Simulation summary

compound & symmetry & case & method & result \\
\hline
Sn$_{2}$AlNi$_{3}$ & P4/mmm & at 2.5 GPa & HSE06 hybrid DFT & density of states within about 0.2 eV of the Fermi level 0.188 states/eV per atom \\
ZnPdO$_{2}$ & R$\bar{3}$m & - & HSE06 hybrid DFT & density of states within about 0.2 eV of the Fermi level 0.416 states/eV per atom; mean Fermi velocity 6.215 10⁵ m/s \\
Co$_{3}$MoSi$_{4}$ & R3 & +1.5% biaxial strain in the (10-10) plane & GGA-PBEsol & density of states within about 0.2 eV of the Fermi level 0.758 states/eV per atom; energy relative to the unstrained cell 5.896 meV/atom; mean in-plane stress, positive in tension 5.338 GPa \\
PdMo$_{3}$ & Pm$\bar{3}$n & - & GGA-PBEsol & density of states within about 0.2 eV of the Fermi level 0.966 states/eV per atom; shear modulus (Hill average) 88.69 GPa; Young's modulus (Hill average) 239.8 GPa; elastic constant C11 496.0 GPa; elastic constant C12 156.5 GPa; elastic constant C44 55.63 GPa \\